At the PBEsol level, InGa5P4As2 [P1] shows a longitudinal wave velocity of the polycrystalline aggregate of 5.391 km/s, an isotropic aggregate V_S of 3.107 km/s and an elastic Debye temperature θ_D of 368.0 K.

According to PBEsol, La6Sb3Se2S [C2/m] has a longitudinal wave velocity of the polycrystalline aggregate of 4.222 km/s, an isotropic aggregate V_S of 2.354 km/s and an elastic Debye temperature θ_D of 250.6 K.

According to PBEsol, HfTiNi2Si8 [P2/m] has a longitudinal wave velocity of the polycrystalline aggregate of 6.799 km/s, an isotropic aggregate V_S of 3.806 km/s and an elastic Debye temperature θ_D of 513.0 K.

According to rigid-ion Morse (force field), Ni2SnO4 [Fd-3m] (remark: not the ground state) has a longitudinal wave velocity of the polycrystalline aggregate of 6.047 km/s, an isotropic aggregate V_S of 2.845 km/s and an elastic Debye temperature θ_D of 424.5 K.